compound & symmetry & case & functional & remark & result \\
\hline
Ir$_{5}$Y & P6/mmm, #191 & - & MACE-MPA-0 (machine-learned potential) & - & second-order elastic constant C$_{44}$ 83.70 GPa; highest Γ-point phonon frequency of the simulation cell 192.4 cm^-1; ν (Hill average) 0.342; longitudinal wave speed c$_{L}$ in a polycrystal 4.610 km s⁻¹; aggregate shear-wave velocity V$_{S}$ 2.257 km s⁻¹; Debye temperature Θ$_{D}$ from the average sound velocity 290.3 K \\
TaMo3Se6Te2 & P-6m2 & W substituting for Mo (site 1 of 2), 1 in 12 & r2SCAN+D3(BJ) & doubtful: the cells may differ in a second way, such as a distortion that only some of them made, so their differences needn't come from the stated change & mean density of states in a window of roughly ±0.4 eV centred on E$_{F}$ 0.207 states/eV per atom \\
CsLiI2 & P4/nmm & - & r²SCAN & - & electron effective mass m* 0.45 m₀ \\
ZrScN$_{2}$ & R$\bar{3}$m, #166 & (11$\bar{2}$0) surface plane, thickness t = 8.0 Å & WC & doubtful & mean density of states in a window of roughly ±0.2 eV centred on E$_{F}$ 0.278 states/eV per atom \\
Cd$_{2}$Pb$_{5}$Se$_{2}$Te$_{5}$ & Cm, #8 & substitutional phosphorus on the tellurium site (PTe) (site 2 of 5), 1-in-15 replacement & WC & doubtful: it includes the strain energy of another functional's geometry & substitutional energy 1.3 eV \\
AlGa$_{3}$La$_{3}$ & P$\bar{1}$, #2 & neutral aluminum-on-lanthanum antisite defect (AlLa) (next to 2 Al, 6 Ga and 4 La), 28 atoms per supercell, pure elements as reference & HSE06 & doubtful: it includes the strain energy of another functional's geometry & ΔE$_{f}$ 1.3 eV \\
MoAl$_{2}$Sr$_{3}$O$_{9}$ & P$\bar{3}$m1, #164 & substitutional nitrogen on the oxygen site (NO) (next to 1 Al and 1 Mo), x_N = 3.7% & PBEsol & doubtful: the moment doesn't fit the electron count, so bands are partly filled on this k-mesh & computed width of the largest electronic gap close to E$_{F}$ 1.532 eV; computed E$_{LUMO}$ − E$_{HOMO}$ 0.000 eV \\
Mn$_{2}$Hf & P6$_{3}$/mmc, #194 & (10$\bar{1}$0) surface plane, thickness t = 12.6 Å & r²SCAN & doubtful: the cell isn't fully relaxed & surface energy γ 1.8 J/m2 \\